Calculated properties

We ran PBEsol on a Si-on-Sb substitution in silver cadmium antimonide AgCdSb in F$\bar{4}$3m (1 in 8) and found that its density of states within about 0.4 eV of the Fermi energy is 0.342 states/eV per atom.
We ran r²SCAN on Bi substituting for Ge in PbSiGe2 in P-4m2 (1 in 16) and found that its density of states within about 0.4 eV of the Fermi energy is 0.151 states/eV per atom.
When neutral Si on the Sn site (next to 3 Ge and 1 Si) in ordered Sn$_{0.5}$Ge$_{0.25}$Si$_{0.25}$ in P3m1 (32-atom cell) is calculated with r²SCAN, the density of states within about 0.4 eV of the Fermi energy is 0.135 states/eV per atom.
When intermetallic Mn$_{2}$PtNi$_{5}$ in P4/mmm is calculated with PBEsol, the density of states within about 0.4 eV of the Fermi energy is 1.002 states/eV per atom, the spin polarization near the Fermi level is 14.01 % and the maximum site-projected spin moment is 3.118 μ_B.
When a Bi-on-Si substitution (next to 5 Co, 2 Ru and 6 Si) in ruthenium cobalt silicide RuCo$_{3}$Si$_{4}$ in R3 (12.5% Bi) is calculated with PBE, the density of states within about 0.4 eV of the Fermi energy is 0.489 states/eV per atom, the spin polarization near the Fermi level is -13.84 %, the net spin magnetic moment per cell is 1.009 μ_B and the maximum site-projected spin moment is 0.458 μ_B.
When a sheet of TaWS4 is calculated with r²SCAN, the density of states within about 0.4 eV of the Fermi energy is 0.374 states/eV per atom.
We ran PBEsol on a neutral missing Se atom (next to 2 Nb and 1 W) in a sheet of WNbS$_{2}$Se$_{2}$ (36-atom cell) and found that its density of states within about 0.4 eV of the Fermi energy is 0.422 states/eV per atom.
When an In-on-Al substitution in intermetallic MgAl in R$\bar{3}$m (1 in 16) is calculated with PBEsol, the density of states within about 0.4 eV of the Fermi energy is 0.434 states/eV per atom.
We ran r²SCAN on a neutral Hf-on-Ti antisite (site 1 of 2) in HfTi3N4 in C2/m (32-atom cell) and found that its density of states within about 0.4 eV of the Fermi energy is 0.383 states/eV per atom.
We ran AM05 on Ti$_{4}$CN in F222 and found that its density of states within about 0.4 eV of the Fermi energy is 0.574 states/eV per atom.
When the copper hafnium antimonide Cu$_{3}$HfSb$_{2}$ in P4mm is calculated with WC, the density of states within about 0.4 eV of the Fermi energy is 0.369 states/eV per atom.
When Cu2Sb in P4/nmm (under -1.5% of biaxial strain in the (001) plane) is calculated with PBE+D3(BJ), the density of states within about 0.4 eV of the Fermi energy is 0.300 states/eV per atom.
We ran LDA on a Cu-on-Li substitution in lithium iron cobalt phosphide Li$_{2}$FeCoP$_{2}$ in P$\bar{4}$m2 (1 in 8) and found that its density of states within about 0.4 eV of the Fermi energy is 0.324 states/eV per atom.
When a Pt-on-Co substitution in intermetallic MnCo in Pm$\bar{3}$m (1 in 16) is calculated with r²SCAN, the density of states within about 0.4 eV of the Fermi energy is 0.754 states/eV per atom, the spin polarization near the Fermi level is 65.62 %, the net spin magnetic moment per cell is 66.03 μ_B and the maximum site-projected spin moment is 3.169 μ_B.
We ran LDA on a Cl-on-Te substitution in a sheet of HfTeS$_{2}$ (25% Cl) and found that its density of states within about 0.4 eV of the Fermi energy is 0.171 states/eV per atom.
We ran PBEsol on neutral Ta on the W site in tantalum tungsten molybdenum phosphide TaWMoP$_{3}$ in P3m1 (24-atom cell) and found that its density of states within about 0.4 eV of the Fermi energy is 0.397 states/eV per atom.
When a W-on-Nb substitution in intermetallic Ta$_{2}$NbIr in Fm$\bar{3}$m (1 in 8) is calculated with PBEsol, the density of states within about 0.4 eV of the Fermi energy is 0.551 states/eV per atom.
When an I-on-Te substitution (site 2 of 3) in ordered ScTe$_{0.5}$Se$_{0.5}$ in P3m1 (1 in 9) is calculated with r²SCAN, the density of states within about 0.4 eV of the Fermi energy is 0.561 states/eV per atom.
We ran PBE on a Zr-on-Ti substitution in intermetallic TiPt$_{3}$ in Cmmm (under -0.5% of biaxial strain in the (110) plane, 25% Zr) and found that its density of states within about 0.4 eV of the Fermi energy is 0.438 states/eV per atom.
We ran r2SCAN+rVV10 on WNbSSe$_{3}$ in Pm (remark: doubtful) and found that its density of states within about 0.4 eV of the Fermi energy is 0.427 states/eV per atom.
When WTaCN in Cm is calculated with PBE, the density of states within about 0.4 eV of the Fermi energy is 0.105 states/eV per atom.
We ran PBE on a neutral missing Hf atom in tantalum hafnium carbide TaHfC$_{2}$ in P$\bar{6}$m2 (32-atom cell) and found that its density of states within about 0.4 eV of the Fermi energy is 0.276 states/eV per atom.
We ran r2SCAN+D3(BJ) on the molybdenum rhenium sulfide MoReS$_{4}$ in Cc and found that its density of states within about 0.4 eV of the Fermi energy is 0.474 states/eV per atom.
We ran PBE on a neutral Mo-on-Si antisite in MoSi2 in Fmmm (under +0.75% of biaxial strain in the (110) plane, 27-atom cell) (remark: doubtful) and found that its density of states within about 0.4 eV of the Fermi energy is 0.351 states/eV per atom.